DFT results

* rutile TiO2 codoped with 1 Sc_Ti and 1 P_Ti per 16 f.u., energetically lowest arrangement found, zero-stress geometry, Fmm2, a_rutile ≤ b_rutile (ideal rutile cell): PBEsol on r2SCAN+rVV10 geometries (remark: this method missed its lab check) optical dielectric constant along the a axis 6.93, relative permittivity at optical frequencies for E ∥ b 6.93, high-frequency dielectric constant along c 8.28
* a (111) superlattice of perovskite BaTiO3 and CaTiO3, 3 and 1 cation planes in turn, stress-free, space group P1, pseudocubic axes a ≤ b ≤ c: DFT (LDA) (remark: the same calculation in PBEsol on the r2SCAN+rVV10 structure missed its lab check) optical dielectric constant along the a axis 6.32, relative permittivity at optical frequencies for E ∥ b 6.31, high-frequency dielectric constant along c 5.77
* a (001) superlattice of anatase TiO2 and HfO2, 5 and 1 cation planes in turn, stress-free, space group C2221, the ideal anatase cell's axes a ≤ b: DFT (LDA) (remark: the same calculation in PBEsol on the r2SCAN+rVV10 structure missed its lab check) optical dielectric constant along the a axis 6.45, relative permittivity at optical frequencies for E ∥ b 6.45, high-frequency dielectric constant along c 5.77
* perovskite cell of 8 CaTiO3 units with co-substitution of 1 Ca by Na and 1 O by F, lowest-energy ordering sampled, stress-free Pm structure, pseudocubic axes labeled so that a ≤ b ≤ c: DFT (LDA) (remark: the same calculation in PBEsol on the r2SCAN+rVV10 structure missed its lab check) optical dielectric constant along the a axis 6.15, relative permittivity at optical frequencies for E ∥ b 5.86, high-frequency dielectric constant along c 6.14
* CaTiO3–CaZrO3 perovskite superlattice with (111) orientation, layers 1 and 1 cation planes thick, unstressed P21/c cell, pseudo-cubic axes ordered a ≤ b ≤ c: DFT-PBEsol (remark: the same calculation in PBEsol on the r2SCAN+rVV10 structure missed its lab check) optical dielectric constant along the a axis 5.34, relative permittivity at optical frequencies for E ∥ b 5.39, high-frequency dielectric constant along c 5.39
* perovskite SrZrO3 with 1 Mg for Zr and 2 La for Sr in 8 formula units, lowest arrangement found, stress-free, space group P1, pseudocubic axes a ≤ b ≤ c: PBEsol on r2SCAN+rVV10 geometries (remark: this method missed its lab check) optical dielectric constant along the a axis 4.63, relative permittivity at optical frequencies for E ∥ b 4.68, high-frequency dielectric constant along c 4.69
* perovskite cell of 8 BaTiO3 units with co-substitution of 4 Ba by La and 4 Ti by Al, single quasirandom supercell relaxed to zero stress, Cc, pseudocubic axes ordered a ≤ b ≤ c: DFT (LDA) (remark: the same calculation in PBEsol on the r2SCAN+rVV10 structure missed its lab check) optical dielectric constant along the a axis 5.51, relative permittivity at optical frequencies for E ∥ b 5.51, high-frequency dielectric constant along c 5.52
* anatase cell of 12 TiO2 units with 4 of its Ti sites occupied by Sb and 1 left vacant, relaxed to zero stress, lowest-energy configuration sampled, SG P1, axes as in ideal anatase, a ≤ b: DFT (LDA) (remark: the same calculation in PBEsol on the r2SCAN+rVV10 structure missed its lab check) optical dielectric constant along the a axis 5.24, relative permittivity at optical frequencies for E ∥ b 5.25, high-frequency dielectric constant along c 5.09